* Cd3SSe2 (Cm), -1.5% uniaxial strain along [001], other dimensions held: SCAN calculated band gap 1.12 eV
* LaCa (P4/mmm, no. 123): PBEsol lowest optical phonon at the zone centre (negative if imaginary) 104.4 cm⁻¹
* CdZnS₂ (R3m, no. 160): Stillinger-Weber (force field) lowest optical phonon at the zone centre (negative if imaginary) 98.44 cm⁻¹
* MgZnO₂ (P-4m2, no. 115), under biaxial strain of -0.8% in the (110) plane: PET-OMat-S (machine-learned potential) energy relative to the unstrained cell 0.556 meV/atom, mean in-plane stress, positive in tension -0.922 GPa